Computed values

Formula & Symmetry & Method & Remark & Largest on-site spin moment [μB] \\
\hline
Ti3WAu2 & P4/mmm & DFT (LDA) & doubtful & 0.000 \\